Computed values

Crystal & Space group & Functional & Computed E$_g$ [eV] \\
\hline
NaAgAuTaO4 & P2/c & hybrid DFT (HSE06) & 2.76 \\
RbAuO & I4/mmm, no. 139 & G0W0 with spin-orbit coupling & 3.30 \\
HfSnO$_4$ & Pmma, no. 51 & hybrid DFT (HSE06) & 3.13 \\
NaLiS & Pnma & hybrid DFT (HSE06) & 4.35 \\